DFT results

cubic Mn2 Ni1 Si1 (F-43m); r²SCAN; net moment 0.2 μB per atom
rhombohedral Ca2 Mg1 Sn1 Te4 (R-3m); r²SCAN+rVV10; net moment 0.0 μB per atom
Y3NiTe2 (C2/m); r²SCAN; net moment 0.0 μB per atom
trigonal Ga1 N4 Sb1 Zn2 (P-3m1); r²SCAN+rVV10; net moment 0.0 μB per atom
cubic Hf6 N8 Sc1 (Fm-3m); r²SCAN+rVV10; net moment 0.0 μB per atom
orthorhombic As2 Be1 Si3 (Cmc2_1); r²SCAN; net moment 0.0 μB per atom
trigonal Hf9 N18 Sc8 Sr1 (P-31m); r²SCAN; net moment 0.0 μB per atom
hexagonal In2 S1 (P6_3/mmc); r²SCAN+rVV10; net moment 0.0 μB per atom
monoclinic Hf3 N8 Ti2 Zr2 (C2/m); r²SCAN; net moment 0.0 μB per atom
tetragonal Co4 Ni16 Os1 Pt19 (I4/m); r²SCAN; net moment 0.8 μB per atom
rhombohedral Bi1 Pb2 Rb1 Se4 (R3m); r²SCAN+rVV10; net moment 0.0 μB per atom
orthorhombic Co2 Ga1 Ho1 (Pmma); r²SCAN (remark: 4f moments left out; the magnetic order is undecided); net moment 0.0 μB per atom
Cu2PtRe3N6 (P-62m); r²SCAN; net moment 0.0 μB per atom
rhombohedral Cu1 Lu1 O2 (R-3m); r²SCAN; net moment 0.0 μB per atom
hexagonal B16 Pb3 Zr10 (P-6m2); r²SCAN; net moment 0.0 μB per atom
orthorhombic Hg4 S3 Te1 (Pmn2_1); r²SCAN+rVV10; net moment 0.0 μB per atom